Simulation summary

Q: What does GGA-PBEsol give for Sn<sub>2</sub>Ag<sub>3</sub>CuY<sub>4</sub> [Cm]?
A: The N(E) within ~0.4 eV of E<sub>F</sub> is 0.678 states/eV per atom and the highest Γ-point phonon frequency of the simulation cell is 190.8 cm-1.

Q: What does GGA-PBEsol give for AuLi2PSe4 [I-42m]?
A: The mean atomic volume is 22 Å3/atom.

Task: estimate the PET-OMAD-S (machine-learned potential) result for ReB2-type RuB<sub>2</sub>.
Answer: enthalpy of formation -0.3 eV per atom

Q: What does HSE06 give for AlAu<sub>2</sub>Mg<sub>2</sub> [C2/m]?
A: The calculated E<sub>g</sub> is 0.0 eV.

Q: What does LDA+U give for Al<sub>2</sub>CuSe<sub>3</sub>I [Cm]?
A: The calculated E<sub>g</sub> is 1.3 eV.

Experimentally, unstrained BeSe (zincblende, F-43m) has a smallest direct gap of 5.5 eV (direct gap at zone centre).
Task: estimate the DD-r2SCANH result for wurtzite BeSe [P6<sub>3</sub>mc] ((11-20) in-plane biaxial strain of -1.5%).
Answer: calculated smallest valence-to-conduction band gap at the same k-point 5.432 eV

Q: What does GGA-PBEsol give for AlInPAs [R3m] ((0001) in-plane biaxial strain of +1%) (remark: without LO-TO splitting)?
A: The highest phonon wavenumber at q = 0 (without LO–TO splitting) is 411 cm-1.

Task: estimate the r²SCAN result for AlCdAsSe [R3m] ((0001) in-plane biaxial strain of -2%).
Answer: strain-induced change in total energy 8.241 meV per atom and mean in-plane stress σ<sub>∥</sub> (positive = tensile) -2.557 GPa

Q: What does r2SCAN+SOC give for AlScSi [I4<sub>1</sub>md]?
A: The N(E) within ~0.2 eV of E<sub>F</sub> is 0.176 states/eV per atom.

Q: What does LDA give for Rh<sub>2</sub>NbTi<sub>5</sub> [P-4m2] (remark: doubtful: it includes the strain energy of another functional's geometry)?
A: The enthalpy of formation is -0.4 eV per atom.

Q: What does r²SCAN give for CdAg<sub>2</sub>GeSeTe<sub>3</sub> [Cm] (+2% axial strain in the [100] direction)?
A: The strain-induced change in total energy is 1.473 meV per atom and the σ<sub>uniaxial</sub> (tensile > 0) is 0.763 GPa.

Task: estimate the PBEsol+DMFT result for Ta5Co [Cmmm].
Answer: maximum PM-phase persistent d-shell moment 0.516 μ_B, largest instantaneous d-shell magnetic moment 1.551 μ_B and ratio of the quasiparticle effective mass to the band mass 1.437